First-principles data

[HSE06] MgO, substitutional N impurity at the O site next to a substitutional Na impurity at the Mg site, charge -1, spin 1/2, about C4v symmetry, nucleus: Na with 5 O at 2.19 to 2.22 Å and 1 N at 2.21 Å, part of the defect, 2.21 Å from the atom with the most spin (remark: the isotropic part lacks core polarization): principal ²³Na hyperfine value (smallest in size) = 21.2 MHz, principal ²³Na hyperfine value (middle in size) = 21.2 MHz, principal ²³Na hyperfine value (largest in size) = 53.7 MHz